Simulation summary

formula  symmetry  functional  result
Rb2TlTaS4  I-4  r²SCAN+rVV10 shifted to the HSE06 gap  ordinary index n$_o$ at 589 nm (E ⊥ c) 2.34; refractive index n in the crystallographic c direction at λ = 589 nm 2.19
NiCu$_2$AsO$_6$  C2/c  r²SCAN+U shifted to the HSE06 gap  index of refraction at 589 nm for light polarized 26° from the c-axis 2.66; refractive index n along [010] at λ = 589 nm 2.93; refractive index n at 32° from [100] (λ = 589 nm) 3.12
KBrF$_2$  R-3m  r²SCAN shifted to the HSE06 gap  ordinary index n$_o$ at 589 nm (E ⊥ c) 1.41; refractive index n in the crystallographic c direction at λ = 589 nm 1.78
PaCsH$_2$F$_8$  P-3  r²SCAN shifted to the HSE06 gap + spin-orbit coupling  ordinary index n$_o$ at 589 nm (E ⊥ c) 1.45; refractive index n in the crystallographic c direction at λ = 589 nm 1.48